First-principles data

Compound & Symmetry & Case & Method & Remark & Result \\
\hline
Ti2Cr2GaS8 & Imm2 & neutral Ga-on-Cr antisite, 26-atom cell & HSE06 & - & DOS within ~0.4 eV of EF 0.017 states/eV per atom; net spin magnetic moment per cell 11 μ_B; largest local spin magnetic moment μ_spin 2.913 μ_B \\
Y3Rh9Sn3Si2 & P-62m & neutral Rh vacancy (VRh) (12-fold site), supercell of 34 atoms & HSE06 & - & DOS within ~0.4 eV of EF 0.230 states/eV per atom \\
MgIn2As2 & - & (10-10) film, about 10 Å thick (on the ordered crystal's own axes), with Ga for the outermost In & PBEsol & - & workfunction 5.1 eV \\
PdAu6In2 & C2/m & (100)-oriented surface, t_film = 8.9 Å & PBEsol & - & workfunction 4.6 eV \\
Ge7C & Imm2 & Sb at the Ge position (SbGe) (site 5 of 7), 1 out of 28 & PBEsol & - & unit-cell parameter a 3.863 Å; lattice constant b 25.06 Å; unit cell dimension c 6.628 Å; mean dopant–nearest-neighbour distance 2.246 Å; change in average atomic volume 1.787 % \\
Mg3Y3AuAgCu & P3 & neutral B interstitial (B_i), 27-atom cell, μi = μi(pure element) & r2SCAN+D3(BJ) & - & defect formation energy 0.9 eV \\
La2Ir3CoSi4 & P-4m2 & Ba at the La position (BaLa), 1 out of 6 & MACE-MPA-0 (machine-learned potential) & - & substitution energy 2.0 eV \\
CuBC4N4 & P-43m & In at the Cu position (InCu), 1 out of 4 & PBEsol+U & - & net spin magnetic moment per cell 1.998 μ_B \\
Ba2GaBi5 & I4mm & Sb at the Bi position (SbBi) (12-fold site), 1 out of 20 & HSE06 & doubtful: it includes the strain energy of another functional's geometry & substitution energy -0.4 eV \\
Ca4Au5Si3 & Cm & neutral Ca vacancy (VCa) (next to 7 Au, 4 Ca and 5 Si), 36-atom cell, μi = μi(pure element) & optB88-vdW & doubtful: it includes the strain energy of another functional's geometry & defect formation energy 2.8 eV \\
ReSi5N8 & P1 & pair in the middle configuration & LDA & doubtful: it includes the strain energy of another functional's geometry & pair interaction energy (negative = attractive) -1.224 eV \\
Pb8S5Se3 & Pm & neutral Pb on the S site (PbS) (site 1 of 5), 32-atom cell, μi = μi(pure element) & PBEsol & - & defect formation energy 3.2 eV \\